DFT results

| Crystal | Space group | System | Theory | Median mean free path of heat-carrying phonons [nm] | Median velocity of the phonons responsible for heat conduction [km s⁻¹] | Median phonon scattering time for heat-carrying modes [ps] |
|---|---|---|---|---|---|---|
| ZnCa$_{2}$AsN | P2$_{1}$/m, no. 11 | at 600 K | r2SCAN meta-GGA | 20 | 2.9 | 6.0 |
| Ba$_{3}$P$_{6}$O$_{6}$N$_{8}$ | P$\bar{3}$, no. 147 | at 300 K | r2SCAN meta-GGA | 22 | 2.7 | 9.6 |
| Pd$_{4}$Zr$_{2}$HfSb$_{4}$ | I$\bar{4}$2m, no. 121 | at 600 K | r2SCAN meta-GGA | 43 | 2.2 | 16 |
| CdNa$_{4}$P$_{2}$ | R$\bar{3}$m, no. 166 | at 300 K | r2SCAN+rVV10 | 18 | 2.4 | 7.6 |
| double perovskite Sc$_{2}$MnNiO$_{6}$ | - | at 300 K | r2SCAN+U | 20 | 3.9 | 5.0 |
| Cr$_{3}$NaO$_{8}$ | C2/m, no. 12 | at 300 K | r2SCAN+U | 6.9 | 2.7 | 2.5 |
| CoMnO3 | R-3 | at 300 K | r2SCAN+U | 66 | 3.9 | 15 |
| CrCu$_{2}$S$_{4}$ | P$\bar{4}$2m, no. 111 | at 600 K | r2SCAN+rVV10 | 21 | 2.9 | 7.1 |
| MgCr5S8 | I-4m2 | at 300 K | r2SCAN meta-GGA | 100 | 3.2 | 30 |
| Fe$_{4}$NiMgO$_{8}$ | C2/m, no. 12 | at 300 K | r2SCAN+U | 140 | 4.0 | 32 |
| Ni2VO3(PO4) | Cm | at 300 K | r2SCAN+U | 24 | 3.5 | 5.0 |
| GaNaO$_{2}$ | R$\bar{3}$m, no. 166 | at 600 K | r2SCAN meta-GGA | 8.3 | 3.9 | 1.9 |
| MgCuP | Pnma | at 300 K | r2SCAN meta-GGA | 24 | 2.9 | 7.6 |
| Y2Si4CN6 | P21/c | at 600 K | r2SCAN meta-GGA | 1.9 | 2.4 | 0.91 |
| WMn$_{2}$Se$_{4}$ | P1, no. 1 | at 600 K | r2SCAN meta-GGA | 27 | 1.8 | 13 |
| Sm$_{2}$SCl$_{4}$ | C2/c, no. 15 | at 300 K | r2SCAN meta-GGA | 17 | 2.2 | 6.5 |